[RPBE ΔSCF on r2SCAN+rVV10 geometries] gaseous hexachlorodisilane (Si2Cl6), Si atom (bonded to 3 Cl and Si; one of 2 alike), isolated molecule: core-level Si 2p3/2 binding energy (from the vacuum level, calibrated to one measured line) = 108.95 eV, core-level Si 2p3/2 binding-energy shift (relative to Si bonded to 4 H in gaseous SiH4) = 1.85 eV
[r2SCAN+rVV10//rev-vdW-DF2] CH2CCH* → CHCCH* + H* on Co/Si-terminated CoSi2(110) (remark: the same calculation in rev-vdW-DF2 missed its lab check): activation barrier from the adsorbed reactant = 1.04 eV
[HSE06 on r2SCAN geometries] a-InGaZnO4 (cooling rate 270 K/ps), 24 In atoms, defect-free, quenched sample 7 (remark: such values missed their lab check, which had only other elements; a learned potential made the glass): mean size of the quadrupole coupling C_Q of ¹¹⁵In (over all) = 217 MHz, mean size of the quadrupole coupling C_Q of ¹¹⁵In (over the 9 bonded to 5 O) = 242 MHz, mean size of the quadrupole coupling C_Q of ¹¹⁵In (over the 13 bonded to 6 O) = 201 MHz
[r2SCAN+rVV10] H-passivated Si(110), neutral In atom on Si's site, 1.25 nm² cell: mean length of the In atom's bonds to the host (in the top atomic layer) = 2.61 Å, mean length of the In atom's bonds to the host (in the second atomic layer) = 2.57 Å, mean length of the In atom's bonds to the host (in the third atomic layer) = 2.54 Å, mean length of the In atom's bonds to the host (in the fourth atomic layer) = 2.53 Å, mean length of the In atom's bonds to the host (in the sixth atomic layer) = 2.52 Å, mean length of the In atom's bonds to the host (in the top atomic layer, without that site's H) = 2.51 Å